Calculated properties

[PBE] cubic CsK₃Se (Pm-3m, no. 221): density = 1.85 g/cm³, energy above competing phases = 128 meV/atom, cohesive energy = 1.73 eV/atom, states at Fermi level = 0.34 per eV per atom
[rev-vdW-DF2] rhombohedral Cd₂ZnTe₃ (R3m, no. 160): net moment = 0.00 μB per atom
[HSE06] hexagonal Li₇O₂N (P6₃/mmc, no. 194): computed band gap = 3.77 eV
[r2SCAN] hexagonal Mn₄Bi₃Sb (P6₃/mmc, no. 194): largest atomic moment = 4.09 μB, magnetisation = 0.96 T, size of the spin polarisation at Fermi level = 16 %, lead of parallel spins over the best other order = 167 meV per magnetic atom